Within GGA-PBEsol, tetragonal TiTaReAu (P4/nmm, no. 129) is found to have a bulk elastic modulus of 228 GPa.